TM run on Al2Mo2Ti in P4/mbm, (100) slab, 6.7 Å film (remark: doubtful: it includes the strain energy of another functional's geometry) finished: surface energy = 3.05 J/m2
HSE06 hybrid DFT run on AlGaNiO4 in Imma (remark: not the ground state) finished: theoretical widest gap near the Fermi level = 3.737 eV, theoretical gap between filled and empty levels = 3.737 eV, largest spin moment on one atom = 1.719 μB